First-principles data

[GFN1-xTB (tight binding)] rock-salt GeC (#225), +3% (001) biaxial strain: lowest optical phonon frequency at Γ (imaginary shown as negative) = -357.8 cm-1
[PBE+D3] CdHgBr4 (P-4m2), +1% biaxial strain in the (001) plane: mean atomic volume = 34.0 A^3/atom
[PET-MAD-S 1.6 (machine-learned potential)] monoclinic ZrTiTa4Si12 (#3) (remark: without LO-TO splitting): ω_max(Γ) = 391 cm-1
[DFT (PBEsol)] trigonal InGaAlP3 (#156): mean atomic volume = 21.9 A^3/atom